[r²SCAN] Eu₂OsH₆ (Fm3̄m): conduction-band density-of-states effective mass = 1.7 m_0, NC (300 K) = 5.6e+19 cm⁻³, splitting between the lowest CB and the next like-spin CB = 0.15 eV, energy separation to the opposite-spin conduction band minimum = 0.13 eV, effective hole mass for density of states calculations = 37 m_0, effective density of states for holes at room temperature = 5.7e+21 cm⁻³
[r²SCAN+rVV10] C₉H₁₃NO₅ (P1̄): conduction-band density-of-states effective mass = 9.1 m_0, NC (300 K) = 6.9e+20 cm⁻³, energy separation to the next conduction band = 0.08 eV, effective mass (holes) = 9.5 m_0, effective hole mass for density of states calculations = 7.2 m_0, effective density of states for holes at room temperature = 4.8e+20 cm⁻³
[r²SCAN+rVV10] Pb₉TiO₁₁ (P4): conduction-band density-of-states effective mass = 0.77 m_0, NC (300 K) = 1.7e+19 cm⁻³, energy separation to the next conduction band = 0.00 eV, effective mass (holes) = 2.2 m_0, effective hole mass for density of states calculations = 3.1 m_0, effective density of states for holes at room temperature = 1.4e+20 cm⁻³
[r²SCAN] BaAg2CrS4 (I-42m): conduction-band density-of-states effective mass = 3.8 m_0, NC (300 K) = 1.8e+20 cm⁻³, splitting between the lowest CB and the next like-spin CB = 0.14 eV, effective mass (holes) = 0.80 m_0, effective hole mass for density of states calculations = 0.82 m_0, effective density of states for holes at room temperature = 1.9e+19 cm⁻³
[r²SCAN] La₆CoSn₂S₁₄ (P3): conduction-band density-of-states effective mass = 10 m_0, NC (300 K) = 8.4e+20 cm⁻³, splitting between the lowest CB and the next like-spin CB = 0.60 eV, energy separation to the opposite-spin conduction band minimum = 0.87 eV, effective mass (holes) = 4.6 m_0, effective hole mass for density of states calculations = 6.2 m_0
[r²SCAN] LiVOsGe (F-43m): conduction-band density-of-states effective mass = 1.3 m_0, NC (300 K) = 3.7e+19 cm⁻³, energy separation to the next conduction band = 0.90 eV, effective mass (holes) = 0.61 m_0, effective hole mass for density of states calculations = 2.5 m_0, effective density of states for holes at room temperature = 1e+20 cm⁻³
[r²SCAN+rVV10] C₄H₁₀Cl₄S₂Te (P2₁): conduction-band density-of-states effective mass = 4.7 m_0, NC (300 K) = 2.6e+20 cm⁻³, energy separation to the next conduction band = 0.00 eV, effective mass (holes) = 3.7 m_0, effective hole mass for density of states calculations = 4.9 m_0, effective density of states for holes at room temperature = 2.7e+20 cm⁻³
[r²SCAN] B2 CsF: conduction-band density-of-states effective mass = 1.1 m_0, NC (300 K) = 3.1e+19 cm⁻³, energy separation to the next conduction band = 0.00 eV, effective mass (holes) = 5.2 m_0, effective hole mass for density of states calculations = 13 m_0, effective density of states for holes at room temperature = 1.1e+21 cm⁻³